At the LC-ωPBE-D3(BJ)/SMD//B3LYP-D4 with no outer waters level, the aqueous conversion of [TiO(C2H3NO2)(OH)2]²⁻ (distorted square pyramidal, singlet, ligand bound by 1 O on N and 1 carbonyl O) to [TiO(C2H4NO2)(OH)3]²⁻ (octahedral, singlet, ligand bound by 1 O on N and 1 carbonyl O, protonated at amide N) (balanced by liquid water; ligand, in any protonation state: acetohydroxamate) (remark: not checked against measurements) shows a standard Gibbs free energy change at 25 °C of 26.4 kJ/mol.
At the ωB97M-V/SMD//B3LYP-D4 with no outer waters level, the aqueous conversion of [Mg(C2H3O2)(OH)(H2O)4] (octahedral, singlet, ligand bound by 1 carboxyl O) to [Mg(C2H3O2)(OH)(H2O)3] (octahedral, singlet, ligand bound by 2 carboxyl O) (balanced by liquid water; ligand, in any protonation state: acetate) (remark: not checked against measurements) shows a standard Gibbs free energy change at 25 °C of -3.0 kJ/mol.
At the r²SCAN-D4/SMD//B3LYP-D4 with no outer waters level, the aqueous conversion of [TeF3(OH)] (seesaw, singlet) to [TeF3(OH)(H2O)2] (pentagonal pyramidal, singlet) (mass-balanced with liquid-phase water) (remark: not checked against measurements) shows a standard Gibbs free energy change at 25 °C of 17.6 kJ/mol.
At the ωB97M-V/SMD//B3LYP-D4 with no outer waters level, the aqueous conversion of [WO2(C9H6NO)(OH)2]⁻ (distorted octahedral, singlet, ligand bound by 1 phenolic O and 1 ring N) to [WO3(C9H6NO)]⁻ (trigonal bipyramidal, singlet, ligand bound by 1 phenolic O and 1 ring N) (balanced by liquid water; ligand, in any protonation state: 8-hydroxyquinolinate) (remark: not checked against measurements) shows a standard Gibbs free energy change at 25 °C of 8.3 kJ/mol.
At the ωB97M-V/SMD//B3LYP-D4 with no outer waters level, the aqueous conversion of [Mn(C2H6O7P2)(H2O)4]⁺ (octahedral, quintet, ligand bound by 2 phosphoryl O, protonated at alcohol O and phosphoryl O ×2) to [Mn(C2H7O7P2)(OH)(H2O)3]⁺ (octahedral, quintet, ligand bound by 2 phosphoryl O, protonated at alcohol O and phosphoryl O ×3) (balanced by liquid water; ligand, in any protonation state: 1-hydroxyethane-1,1-diphosphonate) (remark: not checked against measurements) shows a standard Gibbs free energy change at 25 °C of 4.5 kJ/mol.
According to ωB97M-V/SMD//B3LYP-D4 with no outer waters, the aqueous conversion of [Ta(HPO4)(H2PO4)(OH)3]⁻ (distorted octahedral, singlet, ligand bound by 3 phosphoryl O, protonated at phosphoryl O ×3) to [Ta(HPO4)(H2PO4)(OH)3(H2O)]⁻ (pentagonal bipyramidal, singlet, ligand bound by 3 phosphoryl O, protonated at phosphoryl O ×3) (balanced by liquid water; ligand, in any protonation state: phosphate) (remark: not checked against measurements) has a standard Gibbs free energy change at 25 °C of 18.9 kJ/mol.
At the PBE0-D3(BJ)/SMD//B3LYP-D4 with no outer waters level, the aqueous conversion of [Ge(C2H5NO2)(OH)(H2O)]⁺ (trigonal pyramidal, singlet, ligand bound by 1 carboxyl O, protonated at amine N) to [Ge(C2H4NO2)(H2O)2]⁺ (seesaw, singlet, ligand bound by 1 amine N and 1 carboxyl O) (balanced by liquid water; ligand, in any protonation state: glycinate) (remark: not checked against measurements) shows a standard Gibbs free energy change at 25 °C of 7.0 kJ/mol.
At the PBE0-D3(BJ)/SMD//B3LYP-D4 with no outer waters level, the aqueous conversion of [ScCl2(OH)(H2O)3] (distorted octahedral, singlet) to [ScCl2(OH)(H2O)4] (pentagonal bipyramidal, singlet) (balanced by liquid water) (remark: not checked against measurements) shows a standard Gibbs free energy change at 25 °C of 32.5 kJ/mol.
At the PBE0-D3(BJ)/SMD//B3LYP-D4 with no outer waters level, the aqueous conversion of [Ga(NO3)3(H2O)3] (octahedral, singlet, ligand bound by 3 O) to [Ga(NO3)3(H2O)2] (octahedral, singlet, ligand bound by 4 O) (balanced by liquid water; ligand, in any protonation state: nitrate) (remark: not checked against measurements) shows a standard Gibbs free energy change at 25 °C of 7.9 kJ/mol.
According to LC-ωPBE-D3(BJ)/SMD//B3LYP-D4 with no outer waters, the aqueous conversion of [Zr(HPO4)(OH)(H2O)4]⁺ (pentagonal bipyramidal, singlet, ligand bound by 2 phosphoryl O, protonated at phosphoryl O) to [Zr(H2PO4)(OH)2(H2O)3]⁺ (octahedral, singlet, ligand bound by 1 phosphoryl O, protonated at phosphoryl O ×2) (balanced by liquid water; ligand, in any protonation state: phosphate) (remark: not checked against measurements) has a standard Gibbs free energy change at 25 °C of 12.9 kJ/mol.
According to LC-ωPBE-D3(BJ)/SMD//B3LYP-D4 with no outer waters, the aqueous conversion of [Zr(C7H3NO4)(OH)2(H2O)2] (pentagonal bipyramidal, singlet, ligand bound by 2 carboxyl O and 1 ring N) to [Zr(C7H3NO4)(OH)2(H2O)3] (dodecahedral, singlet, ligand bound by 2 carboxyl O and 1 ring N) (balanced by liquid water; ligand, in any protonation state: dipicolinate) (remark: not checked against measurements) has a standard Gibbs free energy change at 25 °C of 26.0 kJ/mol.
According to ωB97M-V/SMD//B3LYP-D4 with no outer waters, the aqueous conversion of [Ti(C2H5NO2)(OH)(H2O)4]²⁺ (octahedral, doublet, ligand bound by 1 carboxyl O, protonated at amine N) to [Ti(C2H4NO2)(H2O)4]²⁺ (octahedral, doublet, ligand bound by 1 amine N and 1 carboxyl O) (balanced by liquid water; ligand, in any protonation state: glycinate) (remark: not checked against measurements) has a standard Gibbs free energy change at 25 °C of 17.5 kJ/mol.
According to r²SCAN-D4/SMD//B3LYP-D4 with no outer waters, the aqueous conversion of [Cu(CN)2(H2O)]⁻ (T-shaped, singlet, ligand bound by 2 C) to [Cu(CN)2]⁻ (linear, singlet, ligand bound by 2 C) (balanced by liquid water; ligand, in any protonation state: cyanide) (remark: not checked against measurements) has a standard Gibbs free energy change at 25 °C of 0.1 kJ/mol.
At the LC-ωPBE-D3(BJ)/SMD//B3LYP-D4 with no outer waters level, the aqueous conversion of [Hg(C2H3O2)(OH)(H2O)2] (distorted seesaw, singlet, ligand bound by 1 carboxyl O) to [Hg(C2H3O2)(OH)] (linear, singlet, ligand bound by 1 carboxyl O) (balanced by liquid water; ligand, in any protonation state: acetate) (remark: not checked against measurements) shows a standard Gibbs free energy change at 25 °C of -20.1 kJ/mol.
According to r²SCAN-D4/SMD//B3LYP-D4 with no outer waters, the aqueous conversion of [Ce(H2PO4)3(H2O)6] (tricapped trigonal prismatic, doublet, ligand bound by 3 phosphoryl O, protonated at phosphoryl O ×6) to [Ce(H2PO4)3(H2O)4] (pentagonal bipyramidal, doublet, ligand bound by 3 phosphoryl O, protonated at phosphoryl O ×6) (balanced by liquid water; ligand, in any protonation state: phosphate) (remark: not checked against measurements; Ce's f orbital was held fixed, which can move it by several kJ/mol) has a standard Gibbs free energy change at 25 °C of 16.7 kJ/mol.
At the PBE0-D3(BJ)/SMD//B3LYP-D4 with no outer waters level, the aqueous conversion of [Sn(SO4)2]²⁻ (distorted pyramidal, with the ion at the apex, singlet, ligand bound by 4 sulfuryl O) to [Sn(SO4)2(H2O)2]²⁻ (seesaw, singlet, ligand bound by 2 sulfuryl O) (balanced by liquid water; ligand, in any protonation state: sulfate) (remark: not checked against measurements) shows a standard Gibbs free energy change at 25 °C of -7.6 kJ/mol.
According to PBE0-D3(BJ)/SMD//B3LYP-D4 with no outer waters, the aqueous conversion of [Ca(C2H5O7P2)(H2O)6]⁻ (distorted capped trigonal prismatic, singlet, ligand bound by 1 phosphoryl O, protonated at alcohol O and phosphoryl O) to [Ca(C2H5O7P2)(H2O)4]⁻ (octahedral, singlet, ligand bound by 2 phosphoryl O, protonated at alcohol O and phosphoryl O) (balanced by liquid water; ligand, in any protonation state: 1-hydroxyethane-1,1-diphosphonate) (remark: not checked against measurements) has a standard Gibbs free energy change at 25 °C of -23.1 kJ/mol.
At the PBE0-D3(BJ)/SMD//B3LYP-D4 with no outer waters level, the aqueous conversion of [Ni(C3H4N2)2(OH)(H2O)3]⁺ (octahedral, triplet, ligand bound by 2 ring N, protonated at ring N ×2) to [Ni(C3H4N2)2(OH)(H2O)]⁺ (square planar, singlet, ligand bound by 2 ring N, protonated at ring N ×2) (balanced by liquid water; ligand, in any protonation state: pyrazole) (remark: not checked against measurements) shows a standard Gibbs free energy change at 25 °C of 65.6 kJ/mol.
At the PBE0-D3(BJ)/SMD//B3LYP-D4 with no outer waters level, the aqueous conversion of [Hg(C2H4NO2)(OH)(H2O)] (distorted seesaw, singlet, ligand bound by 1 amine N and 1 carboxyl O) to [Hg(C2H4NO2)(OH)(H2O)2] (seesaw, singlet, ligand bound by 1 amine N) (balanced by liquid water; ligand, in any protonation state: glycinate) (remark: not checked against measurements) shows a standard Gibbs free energy change at 25 °C of 20.0 kJ/mol.
According to r²SCAN-D4/SMD//B3LYP-D4 with no outer waters, the aqueous conversion of [Ce(H2PO4)2(H2O)7]²⁺ (tricapped trigonal prismatic, singlet, ligand bound by 2 phosphoryl O, protonated at phosphoryl O ×4) to [Ce(H2PO4)2(H2O)6]²⁺ (square antiprismatic, singlet, ligand bound by 2 phosphoryl O, protonated at phosphoryl O ×4) (balanced by liquid water; ligand, in any protonation state: phosphate) (remark: not checked against measurements) has a standard Gibbs free energy change at 25 °C of -5.8 kJ/mol.
According to r²SCAN-D4/SMD//B3LYP-D4 with no outer waters, the aqueous conversion of [Mg(SO4)(OH)(H2O)4]⁻ (octahedral, singlet, ligand bound by 1 sulfuryl O) to [Mg(SO4)(OH)(H2O)3]⁻ (trigonal bipyramidal, singlet, ligand bound by 1 sulfuryl O) (balanced by liquid water; ligand, in any protonation state: sulfate) (remark: not checked against measurements) has a standard Gibbs free energy change at 25 °C of 0.1 kJ/mol.
According to ωB97M-V/SMD//B3LYP-D4 with no outer waters, the aqueous conversion of [La(C2H7O7P2)(H2O)7]²⁺ (capped square antiprismatic, singlet, ligand bound by 2 phosphoryl O, protonated at alcohol O and phosphoryl O ×3) to [La(C2H7O7P2)(H2O)6]²⁺ (dodecahedral, singlet, ligand bound by 2 phosphoryl O, protonated at alcohol O and phosphoryl O ×3) (balanced by liquid water; ligand, in any protonation state: 1-hydroxyethane-1,1-diphosphonate) (remark: not checked against measurements) has a standard Gibbs free energy change at 25 °C of 7.1 kJ/mol.
At the r²SCAN-D4/SMD//B3LYP-D4 with no outer waters level, the aqueous conversion of [Hf(C3H2O4)(OH)(H2O)5]⁺ (square antiprismatic, singlet, ligand bound by 2 carboxyl O) to [Hf(C3H2O4)(OH)(H2O)4]⁺ (pentagonal bipyramidal, singlet, ligand bound by 2 carboxyl O) (balanced by liquid water; ligand, in any protonation state: malonate) (remark: not checked against measurements) shows a standard Gibbs free energy change at 25 °C of -15.1 kJ/mol.
At the PBE0-D3(BJ)/SMD//B3LYP-D4 with no outer waters level, the aqueous conversion of [WO2(C2H2O3)(OH)2]²⁻ (distorted octahedral, singlet, ligand bound by 1 alcohol O and 1 carboxyl O) to [WO3(C2H2O3)(H2O)]²⁻ (octahedral, singlet, ligand bound by 1 alcohol O and 1 carboxyl O) (balanced by liquid water; ligand, in any protonation state: glycolate) (remark: not checked against measurements) shows a standard Gibbs free energy change at 25 °C of 5.2 kJ/mol.
According to ωB97M-V/SMD//B3LYP-D4 with no outer waters, the aqueous conversion of [TiO(C2H4O2)(OH)2]²⁻ (distorted square pyramidal, singlet, ligand bound by 2 alcohol O) to [Ti(C2H4O2)(OH)4]²⁻ (octahedral, singlet, ligand bound by 2 alcohol O) (balanced by liquid water; ligand, in any protonation state: ethylene glycol) (remark: not checked against measurements) has a standard Gibbs free energy change at 25 °C of 7.7 kJ/mol.
At the r²SCAN-D4/SMD//B3LYP-D4 with no outer waters level, the aqueous conversion of [Zn(C7H3NO4)(H2O)4] (octahedral, singlet, ligand bound by 1 carboxyl O and 1 ring N) to [Zn(C7H3NO4)(H2O)2] (trigonal bipyramidal, singlet, ligand bound by 2 carboxyl O and 1 ring N) (balanced by liquid water; ligand, in any protonation state: dipicolinate) (remark: not checked against measurements) shows a standard Gibbs free energy change at 25 °C of -12.4 kJ/mol.
According to PBE0-D3(BJ)/SMD//B3LYP-D4 with no outer waters, the aqueous conversion of [Mg(C6H6O7)(H2O)3] (octahedral, singlet, ligand bound by 1 alcohol OH and 2 carboxyl O, protonated at carboxyl O and coordinated alcohol O) to [Mg(C6H6O7)(H2O)5] (octahedral, singlet, ligand bound by 1 carboxyl O, protonated at alcohol O and carboxyl O) (balanced by liquid water; ligand, in any protonation state: citrate) (remark: not checked against measurements) has a standard Gibbs free energy change at 25 °C of 32.0 kJ/mol.
According to ωB97M-V/SMD//B3LYP-D4 with no outer waters, the aqueous conversion of [MoO3(HPO4)]²⁻ (tetrahedral, singlet, ligand bound by 1 phosphoryl O, protonated at phosphoryl O) to [MoO2(PO4)(OH)(H2O)]²⁻ (octahedral, singlet, ligand bound by 2 phosphoryl O) (balanced by liquid water; ligand, in any protonation state: phosphate) (remark: not checked against measurements) has a standard Gibbs free energy change at 25 °C of 14.4 kJ/mol.
At the ωB97M-V/SMD//B3LYP-D4 with no outer waters level, the aqueous conversion of [Pb(C2H7NO)2(H2O)]²⁺ (roughly square pyramidal, singlet, ligand bound by 2 alcohol OH and 2 amine N, protonated at coordinated alcohol O ×2) to [Pb(C2H7NO)2(H2O)2]²⁺ (square pyramidal, singlet, ligand bound by 1 alcohol OH and 2 amine N, protonated at alcohol O and coordinated alcohol O) (balanced by liquid water; ligand, in any protonation state: ethanolamine) (remark: not checked against measurements) shows a standard Gibbs free energy change at 25 °C of 22.2 kJ/mol.
According to r²SCAN-D4/SMD//B3LYP-D4 with no outer waters, the aqueous conversion of [Hf(C6H10NO4)(OH)(H2O)2] (distorted capped trigonal prismatic, singlet, ligand bound by 2 alcohol O, 1 amine N and 1 carboxyl O) to [Hf(C6H10NO4)(OH)(H2O)] (octahedral, singlet, ligand bound by 2 alcohol O, 1 amine N and 1 carboxyl O) (balanced by liquid water; ligand, in any protonation state: bicinate) (remark: not checked against measurements) has a standard Gibbs free energy change at 25 °C of -1.1 kJ/mol.
At the ωB97M-V/SMD//B3LYP-D4 with no outer waters level, the aqueous conversion of [Ga(C3H4N2)2(OH)(H2O)3]²⁺ (octahedral, singlet, ligand bound by 2 ring N, protonated at ring N ×2) to [Ga(C3H4N2)2(OH)(H2O)]²⁺ (tetrahedral, singlet, ligand bound by 2 ring N, protonated at ring N ×2) (balanced by liquid water; ligand, in any protonation state: imidazole) (remark: not checked against measurements) shows a standard Gibbs free energy change at 25 °C of 12.1 kJ/mol.
According to ωB97M-V/SMD//B3LYP-D4 with 12 explicit outer waters and a learned potential's vibrations, the aqueous conversion of [CuI2(H2O)2]⁻ (tetrahedral, singlet) to [CuI2(H2O)]⁻ (trigonal planar, singlet) (mass-balanced with liquid-phase water) (remark: not checked against measurements; unsure by about 10 kJ/mol) has a standard Gibbs free energy change at 25 °C of 1.0 kJ/mol.